First-principles data

Crystal; Symmetry; Case; Functional; Remark; Bader charge of K in the lowest-energy configuration [e]; Local magnetic moment on K in the most stable configuration [Bohr magnetons]; Relaxation volume in the lowest-energy state [Å^3]; Shortest K-N distance in the lowest-energy state [Å]; Shortest K-Nb distance in the lowest-energy state [Å]
niobium mononitride; P-6m2, no. 187; vacancy-mediated migration of K, substituting for Nb, as a complex with a vacant Nb site; r²SCAN; a structure wasn't relaxed in its final electronic state; 0.62; 0; 1.5; 2.34; 2.85